| crystal | symmetry | case | theory | remark | metastable trap level Et − Ev (0/1-) [eV] |
|---|---|---|---|---|---|
| HfO2 | Pca2_1 | La–Al complex (LaHf–AlHf) | DFT (r2SCAN) | the host may rearrange around Al_Hf–La_Hf(0) | 0.85 |